First-principles data

O-deficient site (V_O) with added Cl close to the a-HfO2/a-In2O3 interface, d_int = 2.4 Å (in a-In2O3, from interface #1); HISS (remark: one site in one model; a metastable level in HSE06; the glass itself may hold the carrier; includes a wider rearrangement of the stack; the same calculation in HSE06 missed its lab check); +3/+2 CTL referenced to the VBM of amorphous In2O3: 2.02 eV